Calculated properties

LAK on r2SCAN geometries gives an O atom (bonded to 3 In and 1 Zn; 3.01 Å from the defect) at an O vacancy holding one H (charge -1; as H on metal; the missing O was bonded to 2 In and 1 Ga; nearest metals In at 1.6 Å, In at 2.1 Å, Ga at 2.4 Å, Zn at 3.6 Å and In at 3.9 Å) in amorphous indium gallium zinc oxide with an atomic ratio of In:Ga:Zn = 10:1:1 (remark: such values missed their lab check; a learned potential made the glass; it may ionize in a larger cell; metals trap two of the electrons, and in HSE06 such forms are almost never as stable as charge +1) a NQCC C_Q for ¹⁷O of 2.03 MHz.

ωB97X-D3(BJ) predicts that the reactant adduct in the vapor-phase ligand-exchange step Hf(CH3O)2(CH3)2 + Al(CH3)3 → Hf(CH3O)(CH3)3 + Al(CH3O)(CH3)2 (singlet state) has an Al-O bond distance (bond that forms during the reaction) of 3.93 angstrom and an aluminum-oxygen bond order from Mayer analysis for the bond that the reaction forms of 0.00.

HSE06 predicts that Mn on Hf's site in HfZrO4 (Pc) (polar orthorhombic phase, Hf and Zr in alternate (001) planes, charge 0, spin 3/2, about C1 symmetry, nucleus: O with 1 Mn at 2.05 Å, 2 Zr at 2.15 to 2.41 Å and 1 Hf at 2.29 Å, 2.05 Å from the atom with the most spin) has a local p-channel spin population (PAW-sphere projection) of -0.029 electrons.

ωB97M(2) with measured sublimation enthalpies predicts that the reaction Rh(EtCp)(chd)(g) + 13 HCOOH(g) → Rh(s) + 26 CO(g) + 43/2 H2(g) (chd: 1,3-cyclohexadiene) (remark: the same calculation in ωB97M-V missed its lab check) has a ΔrH(298 K) of 20.02 eV.

HSE06-D3(BJ)//r2SCAN+rVV10 predicts that the reaction O-GaMe2* + AcOH → O-GaMe(OAc)* + CH4 (co-reactant's ligand exchange; following O-H* + GaMe3 → O-GaMe2* + CH4; the grafted Ga is bonded to one O and one OH of the surface) on α-cristobalite SiO2(101) at a hydroxyl coverage of 4.9 nm⁻² (one OH per silanol Si) (cell area 1.63 nm²) (remark: not checked against measurements) has an E(separated products) − E(separated reactants) of -1.32 eV, a ΔE_rxn (separated reactants → separated products, best site found) of -1.52 eV and a ΔE (separated reactants → adsorbed products, before desorption) of -1.15 eV.

r2SCAN+rVV10 with HSE06 band edges predicts that interstitial Mo in MgZnSe2 (P-4m2) (an ordered alloy, with the pure elements as reservoirs) (remark: a lower state may be missing; not checked against measurements) has a defect formation energy at mid-gap of 3.79 eV and a most stable charge state with the Fermi level at midgap of 2 e.

HSE06 gives interstitial nitrogen near the interface of SiO2 on Si3N4 (amorphous SiO2 layer, 1.2 Å away from interface 1, bonded to 1 nitrogen when the charge is +3 and to 3 silicon when it is -3) (remark: one site in one model; its rebonding leaves an atom further out short of a bond; this method missed its lab check) an isotropic N-14 hyperfine coupling constant of the atom with the largest spin density, charge state +2 of 19.9 MHz.

PBEsol on rescaled r2SCAN geometries gives a free-standing 2.95 nm thick (001) film of NbAs (I41md) (20 atomic layers, unlike faces with the top one Nb-terminated, with 8.3 H atoms/nm² adsorbed in an ordered layer on the top face, 300 K, current along the less conductive in-plane <100> axis) (remark: not checked against measurements; functionals differ widely on its moments) a Sharvin conductance per unit width of 7.97 G₀/nm, a ballistic conductance per unit cross-sectional area of 0.211 ×10¹⁵ S/m², a conductance per unit cross section relative to bulk in the ballistic limit of 3.89, a σ/σ_bulk in the constant relaxation time approximation with τ = τ_bulk of 2.76 and a ballistic conductance relative to the clean film along the same crystal direction of 0.897.

a mean-field microkinetic model on optB88-vdW//rev-vdW-DF2 (worse than guessing on published processes) gives the three-pulse thermal ALD process for Al3Ti with TiI4 first, Al(CH3)2Cl second and H2 third on Al-terminated Al3Ti(110) (doses: 10 Pa for 2 s then 100 Pa for 10 s then 100 Pa for 10 s, with 5 s purges) (remark: this model missed its lab check; saturation is unsure, as dense layers rebuild the surface; growth, with solid C favoured; the co-reactant alone keeps depositing its own metal) a net areal density of Al atoms added per cycle at 400 °C of 1.9 atoms/nm² and a net areal density of Ti atoms added per cycle at 400 °C of 0.38 atoms/nm².

HSE06 (partly with r2SCAN force constants) + T-matrix and Boltzmann transport gives an interstitial tungsten atom in cubic boron nitride (1 × 10²⁰ neutral defects per cubic centimeter) (remark: the same calculation in r2SCAN missed its lab check; from a small supercell, whose images affect the defect strongly) a lattice thermal conductivity at room temperature with defect scattering from force-constant changes only (defect mass neglected) of 238 W/(m·K).

LAK on r2SCAN geometries gives a Ga atom (bonded to 5 O at 1.83 to 2.22 Å) (the higher in coupling of 2 such) in amorphous indium gallium zinc oxide with an atomic ratio of In:Ga:Zn = 3:2:1 (sample 4, generated by quenching, no defect introduced) (remark: such values missed their lab check; a learned potential made the glass) a ⁷¹Ga NMR quadrupolar coupling parameter C_Q of 23.9 MHz.

r²SCAN predicts that a Zn atom (bonded to 4 O; to 3 O without the defect; 3.78 Å from the defect) at an O vacancy with one H 2.5 Å away (charge -1; as H on metal; the missing O was bonded to 1 Ga and 3 Zn; the metals nearest to the vacant site are Ga at 1.6 Å, Zn at 1.6 Å, Zn at 1.7 Å, Zn at 2.5 Å and Ga at 3.2 Å) in a-Ga-Zn-O (cation ratio Ga:Zn = 1:5) (remark: not checked against measurements; a learned potential made the glass; metals trap two of the electrons, and in HSE06 such forms are almost never as stable as charge +1; without the cell's charged background, about 0.2 eV higher per unit of positive charge; with the core hole its sign may differ) has an initial-state Zn 1s binding energy relative to the average for zinc in the defect-free film of 0.38 eV and a defect-induced initial-state shift in the Zn 1s binding energy of the same atom of -0.26 eV.

rev-vdW-DF2//r2SCAN+rVV10 gives the reaction SbH3(g) → SbH2* + H* (dissociative adsorption; SbH2 goes to the Ge atom and H to the Sn atom) at neighbouring atoms of two dimers in one row (bare Ge and bare Sn) on clean Ge(001)-2×1 (2.56 nm² cell) (remark: not checked against measurements) a reactant adsorption energy (negative if bound) of -0.61 eV and a ΔE_rxn from the separated reactants to the product of -1.01 eV.

r²SCAN gives Co substituting for Si at the (011) twin boundary in MnP-type NiSi (substituting for Si 0.9 Å from the boundary plane, one solute atom per 0.66 nm²) (remark: not checked against measurements) a segregation energy relative to a substitutional site in bulk NiSi (negative = favorable segregation) of 0.14 eV.

B3LYP-D4/C-PCM predicts that the first intermediate in the aqueous cleavage of the Si-Ge bond of SiH-Ge at a corner of a ten-atom cage cut from silicon and capped with H, as on a (111) face, with Si elsewhere (a cluster model of SiGe) by HF (3 further explicit waters, etchant at 1 mol/L, associative path; at this point: adduct) has an internuclear distance of the scissile Si–Ge bond to the leaving group of 2.600 angstrom, a new Si–F bond length of 1.853 angstrom and a new bond–leaving group bond angle of 176 °.

HSE06 on r2SCAN geometries gives an In atom (bonded to 5 O; 2.59 Å from the defect) at interstitial H (charge +1; as a hydroxyl; nearest metals Ga at 2.4 Å, Ga at 2.6 Å, In at 2.6 Å, Zn at 2.8 Å and In at 3.3 Å) in amorphous indium gallium zinc oxide with an atomic ratio of In:Ga:Zn = 1:4:1 (remark: such values missed their lab check, which had only other elements; a learned potential made the glass; includes a lasting rearrangement of the glass) a ¹¹⁵In NQCC (C_Q) of 257 MHz.